Within r2SCAN+rVV10, the etch step (*Si)SiF3 + HF(g) + NH3(g) → *SiH + NH3(g) + SiF4(g) (HF breaking the last Si-Si back bond, with NH3 as the proton's relay; once the site has reacted with 2 HF) on Si(100) 2×1 with both atoms of every dimer bearing one H (periodic surface cell, 1.18 nm² in area) (remark: not checked against measurements) is found to have an E_coads of both molecules before reaction (negative if bound) of -0.99 eV, a ΔE (separated reactants → separated products) of -1.50 eV, a reaction energy from the separated reactants to the adsorbed products, before desorption of -1.99 eV and a total desorption energy of both gaseous products of 0.50 eV.
The etch step (*O)3SiCl + HF(g) + H2O(g) → (*O)3SiF + HCl(g) + H2O(g) (HF replacing Cl, with H2O as the proton's relay) on α-cristobalite SiO2(101) with 4.9 single silanols per nm² (1.63 nm² cell) was studied in RPBE//r2SCAN+rVV10 (remark: not checked against measurements), where its E_coads (both molecules before reaction, negative when bound) equals -0.74 eV, its ΔE_rxn with reactants and products at infinite separation equals -0.50 eV and its ΔE on going from isolated reactants to isolated products at the preferred site among those tested equals -0.57 eV.
Within RPBE//r2SCAN+rVV10, the etch step (*N)2SiF2 + HF(g) + H2O(g) → (*N)SiF3 + *NH + H2O(g) (HF breaking the Si-N back bond, with H2O as the proton's relay; once the site has reacted with 1 HF) on a-Si3N4 with 4.3 NH2/nm² and 4.3 NH/nm² (at the silicon atom that originally has 1.59 and 1.61 Å Si-F bonds and 1.73 and 1.75 Å Si-N bonds, losing the 1.73 Å bond, 1.16 nm² per cell) (remark: not checked against measurements; one patch of a glass that a learned potential made; one site of one small amorphous model; the surface is metastable, as it has a lower form) is found to have an E_coads (both molecules before reaction, negative when bound) of -0.53 eV and a ΔE on going from isolated reactants to isolated products at the preferred site among those tested of -1.15 eV.
Within rev-vdW-DF2//r2SCAN+rVV10, the etch step (*Ge)3GeCl + H2O(g) + H2O(g) → (*Ge)3Ge(OH) + HCl(g) + H2O(g) (H2O replacing Cl, with a second H2O as the proton's relay) on Ge(111) surface with each topmost Ge atom bonded to one Cl atom (simulation box with 1.25 nm² in-plane area) (remark: not checked against measurements) is found to have an E_coads (both molecules before reaction, negative when bound) of -0.43 eV, a ΔE_rxn with reactants and products at infinite separation of 0.54 eV, a reaction energy from separated reactants to adsorbed products of -0.11 eV and a total desorption energy of the two gaseous products of 0.65 eV.
The etch step *ZnF2 + *O + HF(g) + H2O(g) → *ZnF2-F + *O-H + H2O(g) (HF splitting its H-F bond over ZnF2 and O, with H2O as the proton's relay) on fluorinated wurtzite ZnO(0001), with 5.6 bridging F per nm² (periodic surface cell, 1.08 nm² in area) was studied in ωB97M-V//r2SCAN+rVV10 (remark: not checked against measurements; the polar slab has an unscreened field), where its E_coads of both molecules before reaction (negative if bound) equals -1.98 eV and its energy of the separated products relative to the separated reactants, at the most favourable site found equals -0.91 eV.
Within RPBE//r2SCAN+rVV10, the etch step (*Si)2(*SiH)Ge(OH) + H2O(g) + H2O(g) → (*Si)(*SiH)Ge(OH)2 + *SiH + H2O(g) (H2O breaking the Ge-Si back bond, with a second H2O as the proton's relay) on dimerized Si0.5Ge0.5(100)-(2×1) with all dimer atoms singly capped by hydrogen (at the germanium atom that originally has one 1.81 Å Ge-O bond and 2.40, 2.41 and 2.46 Å Ge-Si bonds, losing the 2.41 Å bond, 1.22 nm² per cell) (remark: not checked against measurements; one random arrangement of the alloy) is found to have an E_coads (both molecules before reaction, negative when bound) of -0.07 eV, a ΔE_rxn with reactants and products at infinite separation of 0.75 eV, a reaction energy from separated reactants to adsorbed products of 0.75 eV and a desorption energy of the gas-phase product of 0.00 eV.
Within r2SCAN+rVV10, the etch step *AlCl + *O + HF(g) + H2O(g) → *AlCl-F + *O-H + H2O(g) (HF splitting its H-F bond over AlCl and O, with H2O as the proton's relay) on chlorinated (0001) face of α-phase Al2O3 with surface densities of 5.1 nm⁻² for terminal Cl and 5.1 nm⁻² for μ-OH (simulation box with 1.37 nm² in-plane area) (remark: not checked against measurements) is found to have an E_coads (both molecules before reaction, negative when bound) of -1.38 eV, a ΔE_rxn with reactants and products at infinite separation of -0.63 eV, a reaction energy from separated reactants to adsorbed products of -1.73 eV and a desorption energy of the gas-phase product of 1.10 eV.
Within r2SCAN+rVV10, the etch step *In + *PH + HF(g) + H2O(g) → *In-F + *PH-H + H2O(g) (HF splitting its H-F bond over In and PH, with H2O as the proton's relay) on InP(100)-(2×2), ending in P dimers with one H each (periodic surface cell, 1.39 nm² in area) (remark: not checked against measurements) is found to have an E_coads of both molecules before reaction (negative if bound) of -1.10 eV, a ΔE (separated reactants → separated products) of -0.66 eV, a reaction energy from the separated reactants to the adsorbed products, before desorption of -1.18 eV and a product desorption energy of 0.52 eV.